First-principles data

| crystal | space group | theory | result |
|---|---|---|---|
| AgNiF5 | C2/c | r²SCAN+U | MFP above which phonons contribute half of κL at room temperature from the Boltzmann transport equation with r²SCAN+U 7.3 nm; Γ_4ph/Γ_total of heat-carrying phonons at room temperature (r2SCAN+U, BTE) 25.6 % |
| ZnMnSn2O6 | R3 | r²SCAN+U | MFP above which phonons contribute half of κL at room temperature from the Boltzmann transport equation with r²SCAN+U 45.2 nm; Γ_4ph/Γ_total of heat-carrying phonons at room temperature (r2SCAN+U, BTE) 11.1 % |
| Mg11Mn2O13 | Immm | r²SCAN+U | MFP above which phonons contribute half of κL at room temperature from the Boltzmann transport equation with r²SCAN+U 40.4 nm; Γ_4ph/Γ_total of heat-carrying phonons at room temperature (r2SCAN+U, BTE) 6.6 %; gain in phonon thermal conductivity at room temperature with a single isotope per element (r2SCAN with a Hubbard U) 4.9 % |
| ilmenite-type MnSnO3 | R-3 | r²SCAN+U | MFP above which phonons contribute half of κL at room temperature from the Boltzmann transport equation with r²SCAN+U 59.2 nm; Γ_4ph/Γ_total of heat-carrying phonons at room temperature (r2SCAN+U, BTE) 7.0 % |
| layered LiCrO2 | R-3m | r²SCAN+U | MFP above which phonons contribute half of κL at room temperature from the Boltzmann transport equation with r²SCAN+U 16.9 nm; Γ_4ph/Γ_total of heat-carrying phonons at room temperature (r2SCAN+U, BTE) 21.3 % |
| MgFeCrO4 | Imma | r²SCAN+U | MFP above which phonons contribute half of κL at room temperature from the Boltzmann transport equation with r²SCAN+U 180.7 nm; Γ_4ph/Γ_total of heat-carrying phonons at room temperature (r2SCAN+U, BTE) 3.4 % |
| Ni3(AsO4)2 | Cmce | r²SCAN+U | MFP above which phonons contribute half of κL at room temperature from the Boltzmann transport equation with r²SCAN+U 80.4 nm; Γ_4ph/Γ_total of heat-carrying phonons at room temperature (r2SCAN+U, BTE) 2.7 %; gain in phonon thermal conductivity at room temperature with a single isotope per element (r2SCAN with a Hubbard U) 1.0 % |
| Li2Ni2GaAlO6 | C2 | r²SCAN+U | MFP above which phonons contribute half of κL at room temperature from the Boltzmann transport equation with r²SCAN+U 49.8 nm; r2SCAN+U four-phonon scattering fraction for heat-carrying modes at room temperature 6.68 % |